When Mo3Rh2Cu3 (R32) is calculated with MS1, the average volume per atom is 13.7 Å³ per atom.
We ran SG4 on PdAg2Ba (No. 63) (+0.8% biaxial strain parallel to (100)) and found that its DOS near EF (about ±0.2 eV) is 0.379 states/eV per atom, its energy relative to the unstrained structure is 0.363 meV atom⁻¹ and its avg. in-plane stress (+ = tension) is 0.443 GPa.
When Bi2CuAuO2S2 (No. 115) (in the unit cell of AgCuBi2O2S2) is calculated with HSE06+D3(BJ), the calculated Eg is 1.07 eV.
We ran HSE06+D3(BJ) on C7H4NiO2S7 (No. 15) (at 4 GPa) and found that its lowest Γ-point phonon frequency excluding acoustic modes (imaginary reported as negative) is 49.74 cm^-1.
We ran HSE06 on Cd3Ag4MgCa2 (No. 115) and found that its formation energy is -0.19 eV atom⁻¹.
We ran PBEsol+DMFT on Pd2FeMn3 (No. 123) and found that its largest lasting magnetic moment of any d shell in the paramagnetic regime is 3.893 Bohr magnetons and its instantaneous d-shell moment (maximum over sites) is 3.986 Bohr magnetons.
When 4H-GeC is calculated with HSE06, the calculated smallest direct gap is 4.215 eV and the hole effective mass mh* harmonically averaged over directions is 0.438 mₑ.
We ran PBEsol+DMFT on AlW3Nb3Ti (No. 146) ([11-20] axis strained by +1.5%, remaining dimensions unchanged) and found that its largest lasting magnetic moment of any d shell in the paramagnetic regime is 0.058 Bohr magnetons, its instantaneous d-shell moment (maximum over sites) is 1.730 Bohr magnetons and its m*/m_band is 1.063.